bare W(110), surface W atom (bonded to 10 W, and to B of the adsorbate; level with the adsorbate-free surface's top heavy atom) beside the adsorbed product of the step BH3 → BH2* + H*, coverage 0.88 per nm²
functional: r2SCAN on r2SCAN+rVV10 geometries
remark: the product may have lower forms
Bader charge on W in the ground state: 0.12 e
Bader charge on W in the core-hole state, including the charge of the hole: -0.47 e

H-covered Ge(001)-2×1, reaction GeCl2(g) + H* → GeHCl2* (insertion in a surface bond) at a surface Sn atom next to Ge, 2.56 nm² cell
functional: transition-state theory on ωB97M-V//r2SCAN+rVV10
remark: not checked against measurements
log₁₀ of the rate of crossing the barrier from the gas, per free site, in s⁻¹, at p = 1 Torr and T = 300 °C: -3.4
log₁₀ of the rate of crossing the barrier from the gas, per free site, in s⁻¹, at p = 1 Torr and T = 400 °C: -2.7
log₁₀ of the rate of crossing the barrier from the gas, per free site, in s⁻¹, at p = 1 Torr and T = 500 °C: -2.2
log10 of the surface reaction rate constant in s⁻¹, starting from the adsorbed state, at 300 °C: 2.4
log10 of the surface reaction rate constant in s⁻¹, starting from the adsorbed state, at 400 °C: 3.9
log10 of the surface reaction rate constant in s⁻¹, starting from the adsorbed state, at 500 °C: 5.1

silanol-terminated SiO2 (α-cristobalite, (101) face) with 4.9 single ≡Si–OH sites per nm², N atom (in a molecule with no bond to the surface; bonded to H, N and C; accepting an H bond from O) of intact adsorbed tBuNHNH2, coverage 0.61 per nm²
functional: r2SCAN ΔSCF on r2SCAN+rVV10 geometries
remark: not checked against measurements
core-level N 1s binding-energy shift (relative to N bonded to H, N and C in gaseous tBuNHNH2): 0.93 eV
initial-state part of the N 1s shift (relative to N bonded to H, N and C in gaseous tBuNHNH2): 1.79 eV
final-state (screening) part of the N 1s shift (relative to N bonded to H, N and C in gaseous tBuNHNH2): -0.86 eV

m-phase Hf0.5Zr0.5O2 (P21/c) containing gallium at 9.38% and phosphorus at 9.38% of all cations, stress-free, one quasi-random Hf13Zr13Ga3P3O64 cell
functional: PBEsol
remark: not checked against measurements
shortest pseudocubic lattice parameter: 5.090 angstrom
middle pseudocubic lattice parameter: 5.185 angstrom
maximum pseudocubic lattice parameter: 5.345 angstrom

amorphous In-Ga-Zn-O (In:Ga:Zn = 2:1:3), O atom (bonded to 1 In, 1 Ga and 1 Zn; 3.07 Å from the defect) at an O vacancy (charge +2; the missing O was bonded to 2 Ga and 2 Zn; nearest metals Ga at 2.1 Å, Zn at 2.2 Å, Zn at 2.4 Å, Ga at 2.4 Å and Zn at 3.2 Å)
functional: LAK on r2SCAN geometries
remark: such values missed their lab check; a learned potential made the glass
¹⁷O quadrupolar coupling constant C_Q: 5.38 MHz

zinc-blende GaAs, Co atom occupying a Ga lattice site, charge -1, spin 3/2, about Td symmetry, nucleus: As with 4 Ga at 2.45 to 2.46 Å, 6.18 Å from the atom with the most spin, mean of 12 alike
functional: HSE06
arsenic-75 quadrupolar coupling constant CQ: -7.44 MHz
asymmetry parameter η: 0.03
spin density integrated over the atom's Voronoi cell: 0.007 electrons
l = 0 projected spin population in the atom's PAW sphere: 0.001 electrons
site-projected net spin of p character (PAW sphere): 0.003 electrons

polar Pca2₁ phase of ZrO2 with 6.25 cat.% Sr and 6.25 cat.% W, stress-free, one quasi-random Zr28Sr2W2O64 cell, uniform polarization reversal with oxygen crossing the cation planes, through Pbcm
functional: LDA
remark: not checked against measurements
polarization reversal barrier: 114.3 meV per formula unit
total energy change on polarization reversal with the dopant configuration frozen: 0.1 meV per formula unit
ferroelectric polarization Ps along c, half of the total reversal 2P_s: 67.2 μC/cm2

free-standing (010) slab of antipolar orthorhombic (Pbca) HfO2 with 6 cation layers, indexed on a 10.0 × 5.2 × 5.0 Å cell, with 2 × (O replaced by 2 F) on each face per 50 Å² cell
functional: one-shot HSE06 on r2SCAN+rVV10 orbitals and geometries
remark: not checked against measurements; the bare film is only metastable
total-energy change per oxygen atom of the bare film replaced by 2 F, with uptake of HF and release of H2O (exothermic if negative): -2.855 eV
ΔIP vs. bare film (bulk VBM reference, mean of both surfaces): -0.92 eV

transition state for the gas-phase protolysis reaction GaH2(CH3) + H2 → GaH3 + CH4, singlet path
functional: ωB97X-D3(BJ)
magnitude of the imaginary wavenumber: 1522 cm^-1
length of the additional Ga-H bond between the two reactants: 1.67 angstrom
Mayer bond order (MBO) of the additional Ga–H bond linking the reactants: 0.32
net charge of the first reactant fragment from Hirshfeld population analysis: 0.01 e

TiAlN2 (I41/amd), Ar trapped at a vacancy of Al, Ar next to 6 N and 3 Ti and 5 Al, one Ti atom moved from its own site to a site of Al
functional: r2SCAN
Bader charge on Ar: -0.13 e
Ar Bader volume: 13.0 Å³

bare α-Al2O3(0001), Cl atom (in Cl5W; bonded to W, and to Al of the surface; Cl-W 2.53 Å, Cl-surface Al 2.29 Å) of reacted WCl6 (split into Cl5OW (with O from the slab, on Al) and Cl (on Al)), coverage 0.73 per nm²
functional: HSE06 ΔSCF on r2SCAN+rVV10 geometries
remark: not checked against measurements; other products may be lower
chemical shift ΔEb of the chlorine 2p3/2 binding energy relative to chlorine bonded to tungsten in WCl6 vapour: -0.89 eV

bare CoO(100), reaction CoCl2* + NH3(g) → CoCl2(NH3)* at a top Co atom (originally bonded to 5 O), 1.42 nm² cell
functional: r2SCAN+rVV10
remark: not checked against measurements
reaction energy of ligand uptake: -0.86 eV

SiH2Cl on the Si-terminated tetragonal WSi2(112) surface at an initial Br coverage of 6.4 atoms/nm², 1.24 nm² cell
functional: RPBE//rev-vdW-DF2
remark: the same calculation in rev-vdW-DF2 missed its lab check on clean surfaces; the surface itself rearranges; the layer rearranges into a higher form than its reference, and a lower one may exist; the layer has a lower arrangement that the search missed
energy of formation from SiH4(g), HCl(g) and H2(g): 0.22 eV
shift in adsorption energy vs. the clean surface (positive if weaker): 1.42 eV

dissociation of adsorbed HCO into CH* and O* on Al-terminated NiAl(100)
functional: harmonic transition-state theory on r2SCAN+rVV10//rev-vdW-DF2
remark: the same calculation in rev-vdW-DF2 missed its lab check on barriers
200 °C forward rate constant, log10(k/s⁻¹): 8.7
300 °C forward rate constant, log10(k/s⁻¹): 9.5
400 °C forward rate constant, log10(k/s⁻¹): 10.1
log10(k_rev/s⁻¹) at 300 °C, per site at unit coverages: -0.6

the reaction Ti(CH3)Cp2* → Ti(CH3)(Cp)* + (Cp)* on Si/Ti-terminated Ti5Si3(0001)
functional: r2SCAN+rVV10//rev-vdW-DF2
remark: the same calculation in rev-vdW-DF2 missed its lab check; run without spin, with rev-vdW-DF2's change with spin added; the program warned about an electronic state; an adsorbate's ring lies on the surface, and has nearly left its metal; an earlier saddle may be higher
forward activation barrier from the adsorbed reactant: 0.71 eV

non-crystalline In-Ga oxide of metal composition In:Ga = 1:5, Ga atom (bonded to 5 O; 3.71 Å from the defect) at an O vacancy (charge +2; the missing O was bonded to 1 In and 2 Ga; nearest metals Ga at 2.5 Å, In at 2.7 Å, In at 3.4 Å, Ga at 3.6 Å and Ga at 3.7 Å)
functional: HSE06 on r2SCAN geometries
remark: such values missed their lab check; a learned potential made the glass; includes a lasting rearrangement of the glass; the sign means little, as η is near 1
⁷¹Ga quadrupole coupling C_Q (eQV_zz/h): 15.8 MHz

Al2O3 on Ge(001), Al atom (bonded to 4 O at 1.87 to 2.08 Å; 1.7 Å from the defect's centre; 5.1 Å into the amorphous Al2O3 from the interface) at an O vacancy (charge 0; 3.5 Å into the amorphous Al2O3 from the interface) in a stack
functional: r2SCAN ΔSCF on HSE06 geometries
remark: atoms' shifts narrowly missed their lab check; one small model of the interface; the frozen core made Al's shifts 12% off in test molecules
Al 2p XPS peak shift toward higher binding energy from the average position inside the amorphous Al2O3 before the defect is introduced: -0.28 eV

interstitial H near the GeO2/Ge(111) interface, 2.2 Å into the amorphous GeO2 from interface 1, bonded to 1 O at charge +1, bonded to 1 O at charge -1
functional: HSE06
remark: one site in one model; includes a wider rearrangement of the stack; the H stays a proton, with its electrons on the stack's own atoms; this method missed its lab check
effective U for charge state 0: -0.30 eV

bulk ZnO (P63mc) in which phosphorus occupies 6.25% of the zinc positions (impurity density 2.6×10²¹ cm⁻³), periodic array of neutral dopants, at the undoped r2SCAN lattice, site symmetry m, no spin-orbit coupling
functional: TASK on r2SCAN geometries
remark: not checked against measurements
spectral weight of the band crossing EF after unfolding: 70 %
proportion of the band's wavefunction weight on P sites at E = EF: 4.5 %
replaced-atom character of the undoped band at the Fermi surface: 2.7 %

thermal atomic layer deposition of TiAl on the Al-terminated (110) surface of γ-TiAl by sequential exposure to Ti(C6H6)2 and Al(C2H5)3, doses: 10 Pa for 2 s then 100 Pa for 10 s, with 5 s purges
functional: a mean-field microkinetic model on r2SCAN+rVV10//rev-vdW-DF2 (worse than guessing on published processes)
remark: this model missed its lab check; the model has no sink for the precursor's carbon, so any that stays limits growth; saturation is unsure, as dense layers rebuild the surface; the slab's lower magnetic state isn't used; no growth of TiAl, with solid TiC favoured; that may be false, as this functional puts deposition too far uphill
net Al atom uptake per ALD cycle at 200 °C: 0.020 atoms/nm²
net Ti atom uptake per ALD cycle at 200 °C: 0.00 atoms/nm²
net Al atom uptake per ALD cycle at 300 °C: 0.0065 atoms/nm²

bare monoclinic ZrO2(-111), reaction ZnEt2 → ZnEt* + Et* (dissociative adsorption), 1.33 nm² cell
functional: r2SCAN+rVV10
remark: the saddle may be that of another motion
Δμz per cell at the TS relative to the surface before reaction (z along the outward normal): 0.06 e Å

CHCC* → CCC* + H* on Al/Cu-terminated θ-CuAl2(101)
functional: harmonic transition-state theory on RPBE//rev-vdW-DF2
remark: the surface itself rearranges
200 °C forward rate constant, log10(k/s⁻¹): -3.9
300 °C forward rate constant, log10(k/s⁻¹): -0.9
400 °C forward rate constant, log10(k/s⁻¹): 1.2
log10(k_rev/s⁻¹) at 300 °C, per site at unit coverages: 4.5

the reaction Pt(CH2CHCH2)2* → Pt(CH2CHCH2)* + CH2CHCH2* on Si-terminated PtSi(011) (axes b < a < c) precovered with 15.8 Si per nm², 1.58 nm² cell
functional: optB88-vdW//rev-vdW-DF2
remark: the same calculation in rev-vdW-DF2 missed its lab check on clean surfaces' barriers; the surface itself rearranges; the barrier may be far too high, as the path may not begin at the reactant's lowest pose; the search may have missed a lower arrangement of the layer
forward activation barrier from the adsorbed reactant: 0.69 eV

elementary step CHCHCHCHCO* + * → CCHCHCHCO* + H* on Pt(111)
functional: optB88-vdW//rev-vdW-DF2
remark: the same calculation in rev-vdW-DF2 missed its lab check
forward activation barrier from the adsorbed reactant: 0.68 eV